Relaxed structures from a DFT study of these cases:
- H2 adsorbed on amorphous WO3 with 4.1 OH per nm² (a model of tungsten's native oxide), carrying the product of O-H* + Mo(NtBu)2(NMe2)2 → O-Mo(NtBu)2(NMe2)* + HNMe2
- the reaction Mo(NtBu)2(NMe2)* + H2 → MoH(NtBu)2* + HNMe2 on amorphous WO3 with 4.1 OH per nm² (a model of tungsten's native oxide), carrying the product of O-H* + Mo(NtBu)2(NMe2)2 → O-Mo(NtBu)2(NMe2)* + HNMe2
- the reaction Mo(NtBu)2(NMe2)* + H2 → MoH(NtBu)(NHtBu)(NMe2)* on amorphous WO3 with 4.1 OH per nm² (a model of tungsten's native oxide), carrying the product of O-H* + Mo(NtBu)2(NMe2)2 → O-Mo(NtBu)2(NMe2)* + HNMe2

They can include metastable forms and reference structures, such as a clean host or a free molecule. Learned potentials proposed many of the starting structures, and made any amorphous part.

A slab (C10H31MoN3O75W24), relaxed in r2SCAN+rVV10 with the first 41 atoms held:
144
Lattice="13 0 0 -6.5 11.2583 0 0 0 30" pbc="T T F"
O 9.265 6.312 6
O 4.03 7.802 6.834
O 5.083 1.396 6.901
O 6.802 7.093 6.995
W 8.525 6.497 7.505
O 9.619 2.319 7.848
W 5.19 7.299 7.954
O -4.59 11.031 8.09
O 8.461 4.839 8.161
O -3.351 7.589 8.39
W 5.209 1.922 8.495
O -0.436 8.037 8.541
O 4.078 3.421 8.591
O 6.772 2.964 8.651
O 0 2.267 8.779
O 4.562 5.848 8.786
O 1.914 5.646 9.039
W 8.707 3.062 9.056
O 5.324 8.605 9.173
O 6.236 0.538 9.312
O -2.498 9.727 9.434
O 3.776 1.086 9.534
O 7.17 6.813 9.628
W -1.751 8.041 9.59
W 3.143 4.679 9.686
W -3.952 10.958 9.659
O -5.116 9.355 10.006
O -2.032 6.262 10.066
O 8.383 1.628 10.191
O 9.856 3.882 10.182
O 2.038 3.284 10.321
W 0.402 2.379 10.408
O 1.269 0.734 10.642
W 6.707 8.163 10.662
O -0.513 4.042 10.75
W 7.045 0.512 11.014
O 11.819 1.503 11.228
O 2.555 7.682 11.188
O 1.342 10.29 11.179
O 3.686 5.254 11.291
O -0.996 8.367 11.286
O 5.69 9.839 11.32
W -1.934 4.934 11.454
O 5.283 7.297 11.639
O 5.378 0.179 11.743
O -3.5 10.415 11.778
O 9.237 5.734 12.041
O 7.757 7.893 12.2
W 5.125 11.236 12.23
O -1.009 6.109 12.446
W 3.576 7.034 12.365
O 7.242 1.671 12.509
O 3.266 1.716 12.613
O 3.475 10.95 12.736
O 10.628 3.739 12.775
W 3.883 0.169 12.945
O 0.655 2.821 12.852
W -0.731 8.16 13.179
O 2.374 5.984 13.411
W 8.729 6.805 13.373
O -2.712 7.674 13.449
O 0.985 8.669 13.391
O 3.57 8.446 13.581
O -1.397 9.695 13.656
O 6.127 11.212 13.676
O 4.657 5.875 14.105
O 7.244 5.89 14.063
O 5.31 0.922 14.235
W 6.804 1.903 14.324
O 8.623 2.891 14.325
O 7.947 0.001 14.43
O 6.08 3.483 14.382
W 0.733 3.236 14.535
W 2.418 9.77 14.455
O -3.741 10.953 14.506
O 10.931 1.754 14.662
W 10.152 3.708 14.705
O 9.682 5.451 14.658
O 2.59 3.476 14.788
O -0.918 4.031 14.794
O -0.575 7.163 14.851
O 8.208 8.227 14.853
W 3.077 5.338 15.093
H -1.4 6.701 15.07
H 0.448 5.82 15.249
O 1.077 5.071 15.414
O 3.974 10.46 15.353
O 0.425 1.764 15.507
W 6.072 5.485 15.496
W -4.675 9.841 15.6
W 11.759 0.513 15.673
O 1.836 9.031 15.9
O 2.804 6.727 16.141
O 6.689 10.477 16.123
O 7.124 1.799 16.22
O 4.457 4.68 16.19
O 6.08 6.972 16.314
H 7.598 1.046 16.588
O 10.126 3.488 16.554
H 7.315 3.559 16.641
O 7.19 4.532 16.628
O -3.767 9.668 17.025
H -0.37 10.446 17.002
H 10.537 2.761 17.062
H -1.784 8.219 17.094
O 11.328 1.082 17.234
H -0.289 4.133 17.537
H 2.205 3.658 17.622
Mo 1.691 7.63 17.685
C -1.267 8.067 18.049
N 0.06 8.649 18.031
C 0.029 10.095 17.966
H 5.461 9.094 18.123
H 1.036 10.496 18.104
H -1.206 6.998 18.245
N 1.247 6.102 18.392
C -0.249 4.212 18.624
N 2.955 8.418 18.604
C 2.238 3.909 18.684
H 5.003 6.695 18.738
H -1.884 8.545 18.819
H -0.619 10.497 18.755
H 3.203 4.372 18.894
H -1.096 4.817 18.952
H 4.652 10.414 18.987
H -0.353 3.212 19.051
C 1.081 4.841 19.063
C 5.075 9.415 19.091
H 2.16 2.976 19.246
C 4.013 8.425 19.583
C 4.623 7.026 19.706
H 5.904 9.455 19.801
H 3.873 6.315 20.051
H 5.45 7.035 20.421
C 1.067 5.089 20.576
H 0.02 8.711 20.622
H 0.278 5.797 20.834
H 2.976 9.868 20.828
H 2.021 5.498 20.91
C 3.428 8.88 20.924
H 0.885 4.151 21.106
H 2.66 8.181 21.26
H -0.285 8.88 21.281
H 4.216 8.926 21.678

A slab (C10H31MoN3O75W24), relaxed in r2SCAN+rVV10 with the first 41 atoms held:
144
Lattice="13 0 0 -6.5 11.2583 0 0 0 30" pbc="T T F"
O 9.265 6.312 6
O 4.03 7.802 6.834
O 5.083 1.396 6.901
O 6.802 7.093 6.995
W 8.525 6.497 7.505
O 9.619 2.319 7.848
W 5.19 7.299 7.954
O -4.59 11.031 8.09
O 8.461 4.839 8.161
O -3.351 7.589 8.39
W 5.209 1.922 8.495
O -0.436 8.037 8.541
O 4.078 3.421 8.591
O 6.772 2.964 8.651
O 0 2.267 8.779
O 4.562 5.848 8.786
O 1.914 5.646 9.039
W 8.707 3.062 9.056
O 5.324 8.605 9.173
O 6.236 0.538 9.312
O -2.498 9.727 9.434
O 3.776 1.086 9.534
O 7.17 6.813 9.628
W -1.751 8.041 9.59
W 3.143 4.679 9.686
W -3.952 10.958 9.659
O -5.116 9.355 10.006
O -2.032 6.262 10.066
O 8.383 1.628 10.191
O 9.856 3.882 10.182
O 2.038 3.284 10.321
W 0.402 2.379 10.408
O 1.269 0.734 10.642
W 6.707 8.163 10.662
O -0.513 4.042 10.75
W 7.045 0.512 11.014
O 11.819 1.503 11.228
O 2.555 7.682 11.188
O 1.342 10.29 11.179
O 3.686 5.254 11.291
O -0.996 8.367 11.286
O 5.694 9.837 11.32
W -1.935 4.932 11.454
O 5.283 7.296 11.639
O 5.378 0.179 11.745
O -3.501 10.414 11.779
O 9.235 5.723 12.043
O 7.754 7.886 12.2
W 5.131 11.236 12.231
O -1.009 6.109 12.439
W 3.576 7.036 12.365
O 7.243 1.671 12.512
O 3.262 1.709 12.634
O 3.482 10.954 12.729
O 10.636 3.738 12.782
O 0.661 2.842 12.866
W 3.885 0.16 12.951
W -0.727 8.16 13.175
O 2.384 5.984 13.417
W 8.728 6.8 13.372
O -2.718 7.675 13.437
O 0.987 8.668 13.384
O 3.574 8.445 13.582
O -1.396 9.692 13.662
O 6.13 11.212 13.68
O 4.665 5.868 14.117
O 7.249 5.878 14.073
O 5.315 0.914 14.239
W 6.809 1.891 14.33
O 8.627 2.891 14.334
O 7.957 0.004 14.425
O 6.083 3.471 14.402
W 0.736 3.251 14.55
W 2.42 9.768 14.46
O -3.73 10.935 14.517
O 10.934 1.754 14.672
W 10.157 3.708 14.711
O 9.692 5.453 14.662
O 2.593 3.49 14.816
O -0.914 4.04 14.808
O -0.584 7.143 14.825
O 8.202 8.218 14.849
H -1.401 6.657 15.021
W 3.087 5.347 15.104
H 0.457 5.85 15.224
O 1.081 5.102 15.416
O 3.981 10.455 15.355
O 0.428 1.767 15.504
W 6.082 5.473 15.509
W -4.662 9.822 15.611
W 11.769 0.507 15.67
O 1.818 9.032 15.89
O 2.833 6.753 16.147
O 6.708 10.477 16.132
O 7.134 1.78 16.226
O 4.457 4.683 16.21
O 6.099 6.959 16.327
H 7.631 1.035 16.58
H 7.324 3.544 16.646
O 10.141 3.487 16.563
O 7.2 4.517 16.639
H -0.785 9.95 16.717
O -3.74 9.62 17.025
H 10.542 2.747 17.059
H -1.986 7.681 17.083
O 11.344 1.065 17.238
H 1.537 3.478 17.627
Mo 1.713 7.573 17.708
C -0.395 9.693 17.712
N -0.103 8.274 17.808
H -1.066 6.41 17.92
C -1.307 7.472 17.919
H 0.509 10.274 17.896
H -0.083 4.027 18.106
H 5.16 9.639 18.272
H -1.157 9.976 18.448
C 0.898 3.725 18.478
N 1.538 6.057 18.542
N 2.721 8.682 18.61
H 3.579 4.352 18.762
H -1.855 7.719 18.838
H 5.285 8.014 18.951
H 0.781 2.821 19.08
H 3.351 11.218 19.075
C 5.026 9.048 19.179
C 1.539 4.844 19.312
C 2.978 4.452 19.666
C 3.577 9.146 19.671
H 5.706 9.426 19.945
C 3.209 10.605 19.966
H 2.981 3.496 20.195
H 3.436 5.203 20.309
H -0.308 5.368 20.328
H 2.168 10.675 20.286
H -0.09 8.584 20.451
C 0.718 5.095 20.583
H 3.638 7.249 20.707
H 3.846 11.002 20.76
C 3.379 8.286 20.92
H -0.44 8.787 21.076
H 0.698 4.192 21.197
H 1.158 5.907 21.162
H 2.34 8.325 21.251
H 4.019 8.646 21.728

A slab (C10H29MoN3O75W24), relaxed in r2SCAN+rVV10 with the first 41 atoms held:
142
Lattice="13 0 0 -6.5 11.2583 0 0 0 30" pbc="T T F"
O 9.265 6.312 6
O 4.03 7.802 6.834
O 5.082 1.396 6.901
O 6.802 7.093 6.996
W 8.525 6.497 7.505
O 9.619 2.319 7.848
W 5.19 7.299 7.954
O -4.59 11.031 8.09
O 8.461 4.839 8.161
O -3.351 7.589 8.39
W 5.209 1.922 8.495
O -0.436 8.037 8.542
O 4.078 3.421 8.591
O 6.772 2.964 8.651
O 0 2.267 8.779
O 4.562 5.848 8.786
O 1.914 5.646 9.039
W 8.707 3.062 9.056
O 5.324 8.605 9.173
O 6.236 0.538 9.312
O -2.498 9.728 9.434
O 3.776 1.086 9.534
O 7.17 6.813 9.628
W -1.751 8.041 9.59
W 3.144 4.679 9.686
W -3.952 10.958 9.659
O -5.116 9.355 10.006
O -2.032 6.262 10.066
O 8.383 1.628 10.191
O 9.856 3.882 10.182
O 2.038 3.284 10.321
W 0.402 2.379 10.408
O 1.269 0.734 10.642
W 6.707 8.163 10.662
O -0.513 4.042 10.75
W 7.045 0.512 11.014
O 11.819 1.503 11.228
O 2.555 7.682 11.188
O 1.342 10.29 11.179
O 3.686 5.254 11.292
O -0.996 8.367 11.286
O 5.704 9.835 11.321
W -1.935 4.931 11.45
O 5.275 7.302 11.64
O 5.378 0.174 11.745
O -3.502 10.406 11.779
O 9.231 5.722 12.037
O 7.748 7.882 12.2
W 5.143 11.236 12.231
O -1.013 6.109 12.438
W 3.575 7.041 12.371
O 7.237 1.679 12.506
O 3.26 1.702 12.623
O 3.495 10.957 12.714
O 10.629 3.735 12.775
W 3.883 0.155 12.948
O 0.648 2.813 12.86
W -0.731 8.156 13.18
O 2.37 5.969 13.424
W 8.731 6.799 13.366
O -2.723 7.684 13.416
O 0.985 8.67 13.415
O 3.559 8.425 13.603
O -1.395 9.691 13.664
O 6.142 11.217 13.684
O 4.665 5.85 14.095
O 7.251 5.875 14.067
O 5.311 0.918 14.236
W 6.809 1.884 14.327
O 8.63 2.894 14.339
O 7.956 0.024 14.413
O 6.096 3.471 14.4
W 0.727 3.239 14.54
W 2.387 9.763 14.477
O -3.729 10.935 14.519
O 10.947 1.765 14.663
O 2.601 3.475 14.749
W 10.16 3.707 14.702
O 9.7 5.457 14.652
O -0.903 4.063 14.777
O -0.607 7.131 14.816
O 8.196 8.217 14.842
H -1.394 6.578 14.95
W 3.089 5.306 15.072
O 3.993 10.459 15.336
H 0.488 5.795 15.389
O 0.437 1.773 15.514
O 1.104 5.035 15.518
W 6.085 5.464 15.494
W -4.669 9.82 15.606
W 11.762 0.499 15.659
O 1.832 9.122 15.947
O 2.818 6.728 16.129
O 6.705 10.474 16.134
O 7.127 1.783 16.228
O 4.461 4.659 16.176
O 6.071 6.947 16.323
H 7.595 1.022 16.586
H 7.325 3.545 16.641
O 10.167 3.494 16.554
O 7.2 4.519 16.637
O -3.764 9.611 17.029
H 10.565 2.752 17.05
H -1.61 7.24 17.054
H -0.625 9.548 17.085
O 11.338 1.058 17.23
H 2.393 2.996 17.548
Mo 2.329 7.008 18.058
C -1.655 7.219 18.142
H 0.218 4.156 18.169
C -0.712 9.551 18.173
N 0.736 7.639 18.341
H -2.64 7.577 18.445
H 2.579 9.928 18.419
H -1.688 9.958 18.439
H -1.528 6.191 18.482
C 2.696 3.011 18.597
H 3.783 3.087 18.631
H 4.328 10.136 18.601
H 0.068 10.194 18.587
N 2.536 5.407 18.735
C -0.566 8.126 18.722
N 3.638 8.175 18.876
C 3.449 9.61 18.991
H 2.388 2.067 19.053
H 5.722 8.179 19.069
C 0.522 4.107 19.217
C 2.045 4.187 19.335
H 4.942 6.637 19.453
C 4.846 7.717 19.54
H 0.157 3.169 19.641
H 0.056 4.939 19.747
H 3.318 9.905 20.041
C -0.641 8.137 20.253
H -0.529 7.127 20.65
H 4.837 7.997 20.601
H -1.606 8.534 20.572
H 0.152 8.763 20.667
C 2.469 4.188 20.807
H 3.555 4.255 20.89
H 2.138 3.268 21.293
H 2.027 5.039 21.328

A slab (C8H24MoN2O75W24), relaxed in r2SCAN+rVV10 with the first 41 atoms held:
134
Lattice="13 0 0 -6.5 11.2583 0 0 0 30" pbc="T T F"
O 9.265 6.312 6
O 4.03 7.802 6.834
O 5.082 1.396 6.901
O 6.802 7.093 6.996
W 8.525 6.497 7.505
O 9.619 2.319 7.848
W 5.19 7.299 7.954
O -4.59 11.031 8.09
O 8.461 4.839 8.161
O -3.351 7.589 8.39
W 5.209 1.922 8.495
O -0.436 8.037 8.542
O 4.078 3.421 8.591
O 6.772 2.964 8.651
O 0 2.267 8.779
O 4.562 5.848 8.786
O 1.914 5.646 9.039
W 8.707 3.062 9.056
O 5.324 8.605 9.173
O 6.236 0.538 9.312
O -2.498 9.728 9.434
O 3.776 1.086 9.534
O 7.17 6.813 9.628
W -1.751 8.041 9.59
W 3.144 4.679 9.686
W -3.952 10.958 9.659
O -5.116 9.355 10.006
O -2.032 6.262 10.066
O 8.383 1.628 10.191
O 9.856 3.882 10.182
O 2.038 3.284 10.321
W 0.402 2.379 10.408
O 1.269 0.734 10.642
W 6.707 8.163 10.662
O -0.513 4.042 10.75
W 7.045 0.512 11.014
O 11.819 1.503 11.228
O 2.555 7.682 11.188
O 1.342 10.29 11.179
O 3.686 5.254 11.292
O -0.996 8.367 11.286
O 5.692 9.845 11.314
W -1.93 4.938 11.455
O 5.279 7.302 11.639
O 5.377 0.18 11.741
O -3.501 10.412 11.778
O 9.241 5.728 12.041
O 7.757 7.885 12.196
W 5.136 11.238 12.232
O -1.003 6.11 12.442
W 3.573 7.03 12.366
O 7.232 1.688 12.498
O 3.255 1.709 12.62
O 3.483 10.943 12.74
O 10.639 3.737 12.778
W 3.883 0.165 12.946
O 0.644 2.837 12.866
W -0.715 8.17 13.182
O 2.365 5.995 13.432
W 8.737 6.804 13.371
O -2.71 7.676 13.44
O 1.002 8.695 13.373
O 3.581 8.448 13.573
O -1.393 9.701 13.652
O 6.147 11.207 13.668
O 4.656 5.877 14.111
O 7.246 5.89 14.068
O 5.312 0.932 14.224
W 6.804 1.911 14.319
O 8.631 2.886 14.321
O 7.956 0.021 14.387
O 6.084 3.494 14.387
W 2.433 9.8 14.411
W 0.732 3.255 14.549
O -3.723 10.939 14.516
O 10.959 1.755 14.656
W 10.159 3.706 14.7
O 9.681 5.447 14.658
O 2.594 3.504 14.76
O -0.908 4.062 14.803
O -0.565 7.193 14.835
O 8.202 8.223 14.839
W 3.077 5.351 15.108
H -1.391 6.77 15.115
O 3.992 10.461 15.331
H 0.476 5.813 15.425
O 0.44 1.773 15.507
O 1.099 5.057 15.532
W 6.076 5.487 15.495
W -4.651 9.822 15.611
W 11.781 0.509 15.669
O 1.843 9.081 15.876
O 2.822 6.77 16.136
O 6.72 10.483 16.133
O 7.122 1.787 16.21
O 4.449 4.692 16.201
O 6.085 6.97 16.321
O 10.136 3.468 16.547
H 7.544 1.016 16.603
H 7.304 3.556 16.648
O 7.184 4.529 16.635
O -3.725 9.602 17.018
H 10.53 2.73 17.052
H -1.626 5.787 17.104
O 11.337 1.062 17.229
H -2.21 7.404 17.584
Mo 1.991 7.883 17.67
C -1.851 6.441 17.949
N 0.386 7.319 18.022
H 1.825 9.482 18.276
H 0.211 4.669 18.359
H -2.648 5.965 18.525
H 4.896 5.539 18.811
C -0.6 6.626 18.817
N 3.075 7.448 18.945
H 5.691 7.918 18.989
C -0.038 5.266 19.239
H -1.299 8.462 19.727
H -0.778 4.722 19.83
H 3.531 4.975 19.788
H 0.865 5.397 19.836
C 4.397 5.638 19.775
C 3.968 7.093 20.008
C -0.92 7.489 20.041
C 5.187 8.021 19.951
H 4.876 9.059 20.073
H 5.088 5.33 20.562
H -0.021 7.641 20.64
H -1.678 6.997 20.654
H 5.89 7.769 20.747
C 3.238 7.234 21.346
H 2.377 6.565 21.387
H 2.887 8.259 21.479
H 3.912 6.986 22.168

A slab (C10H31MoN3O75W24), relaxed in r2SCAN+rVV10 with the first 41 atoms held:
144
Lattice="13 0 0 -6.5 11.2583 0 0 0 30" pbc="T T F"
O 9.265 6.312 6
O 4.03 7.802 6.834
O 5.083 1.396 6.901
O 6.802 7.093 6.995
W 8.525 6.497 7.505
O 9.619 2.319 7.848
W 5.19 7.299 7.954
O -4.59 11.031 8.09
O 8.461 4.839 8.161
O -3.351 7.589 8.39
W 5.209 1.922 8.495
O -0.436 8.037 8.541
O 4.078 3.421 8.591
O 6.772 2.964 8.651
O 0 2.267 8.779
O 4.562 5.848 8.786
O 1.914 5.646 9.039
W 8.707 3.062 9.056
O 5.324 8.605 9.173
O 6.236 0.538 9.312
O -2.498 9.727 9.434
O 3.776 1.086 9.534
O 7.17 6.813 9.628
W -1.751 8.041 9.59
W 3.143 4.679 9.686
W -3.952 10.958 9.659
O -5.116 9.355 10.006
O -2.032 6.262 10.066
O 8.383 1.628 10.191
O 9.856 3.882 10.182
O 2.038 3.284 10.321
W 0.402 2.379 10.408
O 1.269 0.734 10.642
W 6.707 8.163 10.662
O -0.513 4.042 10.75
W 7.045 0.512 11.014
O 11.819 1.503 11.228
O 2.555 7.682 11.188
O 1.342 10.29 11.179
O 3.686 5.254 11.291
O -0.996 8.367 11.286
O 5.691 9.84 11.32
W -1.933 4.935 11.454
O 5.283 7.297 11.639
O 5.377 0.179 11.743
O -3.501 10.415 11.779
O 9.239 5.735 12.039
O 7.758 7.891 12.197
W 5.125 11.237 12.231
O -1.009 6.11 12.448
W 3.576 7.033 12.365
O 7.24 1.674 12.506
O 3.265 1.716 12.619
O 3.475 10.949 12.736
O 10.631 3.739 12.774
W 3.883 0.168 12.947
O 0.651 2.823 12.857
W -0.73 8.159 13.181
O 2.372 5.984 13.409
W 8.729 6.803 13.372
O 0.986 8.669 13.391
O -2.713 7.674 13.455
O 3.573 8.446 13.578
O -1.397 9.695 13.653
O 6.127 11.214 13.676
O 4.656 5.872 14.101
O 7.242 5.886 14.057
O 5.312 0.919 14.236
W 6.805 1.902 14.322
O 8.622 2.889 14.317
O 7.948 0.002 14.423
O 6.077 3.481 14.379
W 2.42 9.773 14.446
W 0.73 3.238 14.54
O -3.737 10.949 14.511
O 10.928 1.755 14.664
W 10.15 3.706 14.702
O 9.678 5.448 14.652
O 2.586 3.476 14.793
O -0.921 4.033 14.801
O 8.192 8.23 14.84
O -0.577 7.174 14.86
W 3.075 5.34 15.092
H -1.405 6.726 15.094
H 0.447 5.824 15.258
O 3.976 10.459 15.346
O 1.076 5.075 15.415
O 0.42 1.766 15.513
W 6.071 5.481 15.491
W -4.681 9.836 15.597
W 11.756 0.513 15.675
O 1.847 9.037 15.898
O 2.809 6.733 16.133
O 6.688 10.479 16.124
O 7.132 1.805 16.217
O 4.456 4.68 16.189
O 6.084 6.968 16.31
H 7.62 1.061 16.585
O 10.112 3.49 16.553
H 7.314 3.551 16.63
O 7.193 4.525 16.619
O -3.778 9.641 17.023
H 10.527 2.768 17.064
H -0.217 10.594 17.143
O 11.317 1.074 17.237
H -1.686 8.423 17.194
H 9.103 6.229 17.407
H -0.343 4.227 17.504
H -3.767 6.953 17.525
H 2.134 3.687 17.618
Mo 1.742 7.671 17.693
C -1.17 8.252 18.146
N 0.183 8.765 18.119
H 5.597 8.96 18.11
C 0.225 10.21 18.075
H 1.257 10.559 18.154
H -1.163 7.183 18.348
N 1.238 6.155 18.386
C -0.318 4.31 18.592
N 3.059 8.39 18.592
C 2.159 3.931 18.682
H 5.04 6.592 18.759
H 3.133 4.365 18.909
H -1.15 4.944 18.903
H -1.76 8.764 18.918
H 4.83 10.325 18.945
H -0.352 10.634 18.907
H -0.461 3.316 19.022
C 1.025 4.896 19.049
C 5.216 9.312 19.07
H 2.046 2.998 19.239
C 4.115 8.371 19.572
C 4.669 6.952 19.72
H 6.041 9.335 19.785
H 3.888 6.277 20.071
H 5.491 6.939 20.439
C 1.002 5.141 20.562
H 0.231 5.871 20.814
H 3.138 9.878 20.788
H 1.964 5.523 20.905
C 3.54 8.871 20.902
H 0.788 4.208 21.089
H 2.736 8.213 21.237
H 4.322 8.89 21.664

A slab (C10H31MoN3O75W24), relaxed in r2SCAN+rVV10 with the first 41 atoms held:
144
Lattice="13 0 0 -6.5 11.2583 0 0 0 30" pbc="T T F"
O 9.265 6.312 6
O 4.03 7.802 6.834
O 5.083 1.396 6.901
O 6.802 7.093 6.995
W 8.525 6.497 7.505
O 9.619 2.319 7.848
W 5.19 7.299 7.954
O -4.59 11.031 8.09
O 8.461 4.839 8.161
O -3.351 7.589 8.39
W 5.209 1.922 8.495
O -0.436 8.037 8.541
O 4.078 3.421 8.591
O 6.772 2.964 8.651
O 0 2.267 8.779
O 4.562 5.848 8.786
O 1.914 5.646 9.039
W 8.707 3.062 9.056
O 5.324 8.605 9.173
O 6.236 0.538 9.312
O -2.498 9.727 9.434
O 3.776 1.086 9.534
O 7.17 6.813 9.628
W -1.751 8.041 9.59
W 3.143 4.679 9.686
W -3.952 10.958 9.659
O -5.116 9.355 10.006
O -2.032 6.262 10.066
O 8.383 1.628 10.191
O 9.856 3.882 10.182
O 2.038 3.284 10.321
W 0.402 2.379 10.408
O 1.269 0.734 10.642
W 6.707 8.163 10.662
O -0.513 4.042 10.75
W 7.045 0.512 11.014
O 11.819 1.503 11.228
O 2.555 7.682 11.188
O 1.342 10.29 11.179
O 3.686 5.254 11.291
O -0.996 8.367 11.286
O 5.691 9.838 11.319
W -1.934 4.934 11.454
O 5.283 7.297 11.64
O 5.378 0.178 11.743
O -3.5 10.414 11.778
O 9.237 5.734 12.042
O 7.757 7.893 12.201
W 5.126 11.236 12.23
O -1.009 6.109 12.445
W 3.576 7.034 12.366
O 7.241 1.671 12.509
O 3.266 1.716 12.614
O 3.476 10.951 12.731
O 10.629 3.739 12.775
W 3.883 0.168 12.945
O 0.655 2.82 12.855
W -0.73 8.159 13.179
O 2.375 5.983 13.412
W 8.729 6.805 13.373
O -2.712 7.674 13.45
O 0.985 8.667 13.389
O 3.57 8.445 13.581
O -1.397 9.694 13.657
O 6.125 11.212 13.678
O 4.657 5.874 14.107
O 7.243 5.89 14.062
O 5.31 0.92 14.235
W 6.804 1.901 14.325
O 8.622 2.89 14.324
O 6.08 3.481 14.385
O 1.447 11.257 14.428
W 0.732 3.235 14.538
W 2.416 9.767 14.457
O -3.743 10.952 14.505
O 10.928 1.752 14.662
W 10.151 3.707 14.704
O 9.682 5.451 14.658
O 2.59 3.475 14.792
O -0.919 4.028 14.796
O -0.574 7.159 14.848
O 8.209 8.226 14.855
W 3.077 5.336 15.093
H -1.399 6.698 15.067
H 0.447 5.819 15.243
O 1.076 5.071 15.411
O 3.971 10.457 15.352
O 0.423 1.762 15.509
W 6.073 5.484 15.497
W -4.677 9.841 15.6
W 11.756 0.511 15.672
O 1.83 9.029 15.899
O 2.802 6.725 16.142
O 6.686 10.474 16.123
O 7.126 1.795 16.22
O 4.458 4.68 16.192
O 6.082 6.971 16.316
H 7.601 1.042 16.586
O 10.123 3.486 16.554
H 7.321 3.559 16.639
O 7.196 4.532 16.625
O -3.769 9.673 17.025
H -0.423 10.4 16.958
H 10.534 2.758 17.061
H -1.828 8.182 17.061
O 11.324 1.079 17.233
H -0.293 4.109 17.543
H 2.206 3.644 17.623
Mo 1.67 7.614 17.678
C -0.037 10.054 17.929
C -1.299 8.004 18.005
N 0.019 8.609 17.992
H 5.414 9.132 18.136
H 0.958 10.474 18.089
H -1.219 6.931 18.165
N 1.239 6.084 18.388
C -0.249 4.188 18.63
N 2.914 8.419 18.608
C 2.24 3.898 18.685
H 4.991 6.728 18.74
H -0.709 10.442 18.705
H -1.916 8.447 18.797
H 3.202 4.368 18.892
H -1.098 4.787 18.962
H 4.58 10.438 18.999
H -0.345 3.187 19.057
C 1.079 4.825 19.064
C 5.018 9.445 19.104
H 2.169 2.966 19.25
C 3.97 8.437 19.59
C 4.601 7.047 19.708
H 5.844 9.497 19.817
H 3.859 6.323 20.044
H 5.423 7.065 20.427
C 1.068 5.077 20.576
H -0.018 8.665 20.587
H 0.276 5.782 20.835
H 2.908 9.859 20.838
H 2.02 5.492 20.906
C 3.376 8.878 20.931
H 0.892 4.14 21.109
H -0.33 8.834 21.242
H 2.62 8.166 21.264
H 4.163 8.935 21.686
